DFT results

crystal & space group & functional & remark & calculated absorption onset relative to the band gap [eV] & E$_{onset}$ (direct absorption, α = 10/μm) [eV] & direct-transition absorption coefficient α(589 nm) [per μm] & ideal solar cell efficiency η (thickness L = 0.5 μm, direct absorption) [%] \\
\hline
monoclinic Li$_3$Nd$_2$PmSe$_6$ & C2/m, No. 12 & r²SCAN shifted to the HSE06 gap & 4f levels left out & 0.99 & 3.20 & 0.00 & 2.1 \\
monoclinic SnGe$_3$Se$_4$ & Pm, No. 6 & r²SCAN+rVV10 shifted to the HSE06 gap & - & 0.38 & 2.08 & 12 & 22.5 \\
tetragonal NaBiCd$_2$O$_4$ & I$\bar{4}$m2, No. 119 & r²SCAN shifted to the HSE06 gap & - & 0.05 & 2.35 & 4.8 & 29.8 \\
orthorhombic SrPb$_4$Se$_5$ & Immm, No. 71 & r²SCAN shifted to the HSE06 gap + SOC & - & 0.11 & 1.58 & 37 & 21.2 \\
Ra2PoSe2 & I4/mmm & r²SCAN shifted to the HSE06 gap + SOC & - & 0.61 & 2.77 & 0.91 & 14.2 \\
orthorhombic Cs$_2$LiInBi$_2$ & Ibam, No. 72 & r²SCAN+rVV10 shifted to the HSE06 gap & - & 0.35 & 1.67 & 22 & 19.9 \\
MnScInTe3 & Cmcm & r²SCAN+rVV10 shifted to the HSE06 gap & - & 0.28 & 2.03 & 14 & 24.4 \\
rhombohedral Na$_2$RuTeO$_6$ & R3, No. 146 & r²SCAN shifted to the HSE06 gap & - & 0.10 & 2.20 & 0.00 & 15.5 \\